DFT results

## rhombohedral yttrium oxide fluoride, yttrium-site antimony
r2SCAN with HSE06 band edges results
remark: a further charge may be stable
highest stable charge state: 2 e
lowest charge state that is stable: 0.00 e

## gas-phase ion-pair formation e⁻ + TiCp(NH2)2 → Ti(NH2)2⁺ + Cp⁻ + e⁻
B2GP-PLYP-D3(BJ)//ωB97X-D3(BJ) results
remark: not checked against measurements
thermodynamic threshold (T = 0 K): 8.85 eV

## initially bare Cu(110), after adsorbing 16.7 O per nm², reaction O(g) → O(surface), 0.72 nm² cell
rev-vdW-DF2//r2SCAN+rVV10 results
remark: r2SCAN+rVV10 missed its lab check; a rebuilt layer, which a real surface needn't reach; r2SCAN+rVV10's magnetism here may be an artefact
integral reaction energy at this coverage, averaged from zero coverage: -4.57 eV

## adsorbate-free Ru(0001) surface, ordered monolayer of the thiol C11H24OS (R-SH → RS* + ½ H2, R = 11-hydroxyundecyl), 5.29 molecules per nm², 1 per cell
optB88-vdW on rev-vdW-DF2 geometries results
remark: this kind of calculation missed its lab check; such changes were mostly too negative; noisy by about 0.05 eV
work function difference (coated minus uncoated): -1.56 eV